Simulation summary

[r2SCAN shifted to the HSE06 gap] La4CuAl3O12 (Im-3m): long-wavelength limit of the optical refractive index n∞ = 2.17, optical dielectric constant = 4.69, n(589 nm) = 2.28, direct absorption edge (α = 1 μm⁻¹) = 2.77 eV, calculated absorption onset energy minus bandgap = 0.03 eV, direct absorption edge (α = 10 μm⁻¹) = 2.87 eV
[r2SCAN+rVV10 shifted to the HSE06 gap] Sr₃AsN (#221): long-wavelength limit of the optical refractive index n∞ = 2.68, optical dielectric constant = 7.19, n(589 nm) = 3.14, direct absorption edge (α = 1 μm⁻¹) = 1.44 eV, calculated absorption onset energy minus bandgap = 0.22 eV, direct absorption edge (α = 10 μm⁻¹) = 2.30 eV
[r2SCAN shifted to the HSE06 gap] Ca₂TlRbF₆ (#225): long-wavelength limit of the optical refractive index n∞ = 1.57, optical dielectric constant = 2.47, n(589 nm) = 1.59, Abbe value = 48, direct absorption edge (α = 1 μm⁻¹) = 6.79 eV, calculated absorption onset energy minus bandgap = 0.10 eV
[r2SCAN shifted to the HSE06 gap] Ti₂Am₃NaSb₂O₁₄ (#12): long-wavelength limit of the optical refractive index n∞ = 2.19, optical dielectric constant = 4.79, n(589 nm) = 2.38, Δn(λ → ∞) = 0.169, birefringence (λ = 589 nm) = 0.316, direct absorption edge (α = 1 μm⁻¹) = 2.34 eV
[r2SCAN+rVV10 shifted to the HSE06 gap] C14H14N2 (P-1): long-wavelength limit of the optical refractive index n∞ = 1.82, optical dielectric constant = 3.32, n(589 nm) = 1.89, Δn(λ → ∞) = 0.358, birefringence (λ = 589 nm) = 0.435, Abbe value = 16
[r2SCAN+rVV10 shifted to the HSE06 gap] SnSr₂Se₄ (#11): long-wavelength limit of the optical refractive index n∞ = 2.40, optical dielectric constant = 5.76, n(589 nm) = 2.61, Δn(λ → ∞) = 0.034, birefringence (λ = 589 nm) = 0.120, direct absorption edge (α = 1 μm⁻¹) = 2.25 eV
[r2SCAN+rVV10 shifted to the HSE06 gap] C₈H₁₄N₄O₄S₂Zn (#15): long-wavelength limit of the optical refractive index n∞ = 1.70, optical dielectric constant = 2.90, n(589 nm) = 1.74, Δn(λ → ∞) = 0.058, birefringence (λ = 589 nm) = 0.071, Abbe value = 28
[r2SCAN+rVV10 shifted to the HSE06 gap] palladium dioxide (#166): long-wavelength limit of the optical refractive index n∞ = 2.69, optical dielectric constant = 7.22, n(589 nm) = 2.91, Δn(λ → ∞) = 0.649, birefringence (λ = 589 nm) = 0.754, Abbe value = 9.3
[r2SCAN shifted to the HSE06 gap] YGdRb₂O₄ (#164): long-wavelength limit of the optical refractive index n∞ = 1.84, optical dielectric constant = 3.39, n(589 nm) = 1.87, Δn(λ → ∞) = 0.062, birefringence (λ = 589 nm) = 0.066, Abbe value = 41
[r2SCAN+U shifted to the HSE06 gap] WCeBa₂O₆ (#2): long-wavelength limit of the optical refractive index n∞ = 2.12, optical dielectric constant = 4.49, n(589 nm) = 2.20, Δn(λ → ∞) = 0.039, birefringence (λ = 589 nm) = 0.029, direct absorption edge (α = 1 μm⁻¹) = 2.54 eV
[r2SCAN+U shifted to the HSE06 gap] Co₂YLaO₆ (#26): long-wavelength limit of the optical refractive index n∞ = 2.40, optical dielectric constant = 5.74, n(589 nm) = 2.55, Δn(λ → ∞) = 0.012, birefringence (λ = 589 nm) = 0.014, Abbe value = 10
[r2SCAN+rVV10 shifted to the HSE06 gap] PaOCl (#166): long-wavelength limit of the optical refractive index n∞ = 3.34, optical dielectric constant = 11.2, n(589 nm) = 2.73, Δn(λ → ∞) = 0.631, birefringence (λ = 589 nm) = 0.723, direct absorption edge (α = 1 μm⁻¹) = 1.22 eV